Simulation summary

Crystal; Case; Functional; Remark; ΔE = E_final − E_initial [eV]
germanium dangling bond back-bonded to three germanium atoms near the interface of HfO2 with Ge(001); 0.6 Å into the Ge from interface 1, the upper (001) face of Ge against HfO2, total charge 0, reaction: Ge-H → bare Ge + H in a nearby bond; r²SCAN; "one path at one site in one model; not checked against measurements"; 1.14
an O vacancy near the interface of amorphous HfO2 on amorphous SiO2; 0.6 Å into the amorphous HfO2 from interface 2, total charge +2, reaction: H in the O vacancy + H on a nearby anion → the vacancy + H2; r²SCAN; "one path at one site in one model; may include a change elsewhere in the stack; an end point may not be fully relaxed; the reactants have a lower arrangement; the products have a lower arrangement; not checked against measurements"; 0.17